First-principles data

Within r2SCAN+rVV10, the lanthanum palladium selenide La2PdSe4 in I4/mmm, #139 is found to have a magnetic moment of 0.00 μB/atom. ScNiGa4Si in P4/mmm was studied in r2SCAN meta-GGA, where its magnetic moment equals 0.00 μB/atom. Ti4Sb2N in I4/mmm was studied in r2SCAN meta-GGA, where its magnetic moment equals 0.00 μB/atom. pectolite (NaCa2Si3O8(OH)) was studied in r2SCAN meta-GGA, where its magnetic moment equals 0.00 μB/atom. Within r2SCAN meta-GGA, intermetallic Pt2CoGa in I4/mmm, #139 is found to have a magnetic moment of 0.55 μB/atom. intermetallic K3AuPb4 in Pmmn, #59 was studied in r2SCAN+rVV10, where its magnetic moment equals 0.00 μB/atom. the strontium calcium manganese oxide SrCa2Mn2O7 in I4/mmm, #139 was studied in r2SCAN meta-GGA, where its magnetic moment equals 0.00 μB/atom. Within r2SCAN+rVV10, the scandium indium telluride ScInTe2 in P-3m1, #164 is found to have a magnetic moment of 0.00 μB/atom. the zinc palladium oxide ZnPd2O4 in I41/amd, #141 was studied in r2SCAN meta-GGA, where its magnetic moment equals 0.00 μB/atom. the cesium sodium lithium selenide Cs2NaLiSe4 in I-42m, #121 was studied in r2SCAN meta-GGA, where its magnetic moment equals 0.00 μB/atom. FeSi2S5 in C2221, #20 was studied in r2SCAN meta-GGA, where its magnetic moment equals 0.00 μB/atom. dirubidium chromium tetrachloride in I4/mmm, #139 was studied in r2SCAN+rVV10, where its magnetic moment equals 0.00 μB/atom. Ba2NiTeO6 in Fm-3m, #225 was studied in r2SCAN meta-GGA, where its magnetic moment equals 0.00 μB/atom. LiSr2FeN2 in P42/mnm was studied in r2SCAN meta-GGA, where its magnetic moment equals 0.00 μB/atom. the thallium copper telluride TlCuTe in P4/nmm, #129 was studied in r2SCAN meta-GGA, where its magnetic moment equals 0.00 μB/atom. PtAc2N2 in I4/mmm was studied in r2SCAN meta-GGA, where its magnetic moment equals 0.00 μB/atom.